Computed values

compound & space group & system & measured & functional & remark & result \\
\hline
PtAl7 & Cmmm & - & - & EAM (force field) & without LO-TO splitting & maximum zone-center phonon frequency (no LO-TO splitting) 307 cm-1 \\
CdRh2O4 & Fd-3m & - & - & LDA+U & - & calculated direct band gap 0.683 eV \\
trigonal AgB$_{2}$C$_{2}$In & P$\bar{3}$m1 & at the lattice parameters of LiAgB$_{2}$C$_{2}$ & - & PBEsol & - & DOS near E$_{F}$ (about ±0.2 eV) 0.222 states/eV per atom \\
GeScSbSe2Te2 & I-4m2 & +2.4% uniaxial strain along [001] & - & PBEsol & doubtful & DOS near E$_{F}$ (about ±0.2 eV) 0.180 states/eV per atom \\
BaZnSe2 & P3m1 & at 2 GPa & - & AM05 & - & calculated bandgap energy 0.7 eV \\
Ba3RhNbO7 & I4mm & +1.2% biaxial strain in the (100) plane & - & PBEsol & - & c-axis length 21.57 Å; calculated density 6.679 g cm⁻³; average nearest-neighbor distance ⟨d$_{NN}$⟩ 2.170 Å; distance from oxygen to the closest atom in its first coordination shell 1.926 Å; d$_{max}$ from O to its first coordination shell 2.065 Å; strain perpendicular to the (100) plane -0.742 % \\
rhombohedral LaRh$_{3}$ & R$\bar{3}$m & - & a = 5.326, c = 26.46 Å (PuNi3 type, high-temperature form, X-ray diffraction) & PBEsol & - & unit cell dimension a 5.274 Å; c-axis length 26.31 Å; calculated density 10.55 g cm⁻³; average nearest-neighbor distance ⟨d$_{NN}$⟩ 2.726 Å; distance from rhodium to the closest atom in its first coordination shell 2.607 Å; d$_{max}$ from Rh to its first coordination shell 2.716 Å \\
cubic O$_{2}$Pd & Fm$\bar{3}$m & - & - & r²SCAN & doubtful: it includes the strain energy of another functional's geometry & formation energy -0.1 eV per atom \\
monoclinic GeHf$_{2}$O$_{8}$Si & Pm & - & - & MACE-MPA-0 (machine-learned potential) & - & formation energy -2.9 eV per atom \\
cubic O$_{4}$SiSn & F$\bar{4}$3m & - & - & SCAN & - & calculated direct band gap 3.476 eV \\
α-Hg$_{2}$MoO$_{4}$ & C2/c & - & - & HSE06@PBE & - & calculated bandgap energy 2.6 eV \\
orthorhombic PdSi$_{2}$Ti & Pmn2$_{1}$ & - & - & PBEsol & - & DOS near E$_{F}$ (about ±0.2 eV) 0.435 states/eV per atom \\